First-principles data

Calculations on tetragonal Ti2SrSnO6 in P4/mmm with LDA (VWN) (remark: doubtful) yield a conduction-band effective mass of 0.61 m_e.

With vdW-DF-C09, we obtain for rhombohedral Nb2LiNaO6 in R3 a conduction-band effective mass of 1.51 m_e.

With DFT-r2SCAN, we obtain for KLaZr2O6 in I-42m (-2.4% biaxial strain in the (001) plane) a conduction-band effective mass of 1.20 m_e.

With DFT-PBE, we obtain for orthorhombic TiHfSr2O6 in Amm2 (-2% biaxial strain in the (001) plane) (remark: doubtful) a conduction-band effective mass of 1.76 m_e.